At the HSE06 level, an N vacancy in a stack of amorphous SiO2 sandwiched between TiN(001) electrodes, with an excess of 1.7 O per nm² (located in the electrode at a distance of 4.2 Å from interface #1, CN = 6 (Ti), areal concentration 8.6×10¹³ cm⁻²) (remark: one site in one model; only its sign was checked against measurements) shows a ΔΦB,n (> 0 when the effective work function increases) of 0.00 eV.
At the RPBE//rev-vdW-DF2 level, the reaction SiF3I* → SiF2I* + F* on Ni-terminated δ-Ni2Si(100) (axes b < a < c) (remark: not checked against measurements; a bond is so stretched that an adsorbate may be little more than its pieces) shows a reaction energy for separately adsorbed reactants and products of -0.51 eV.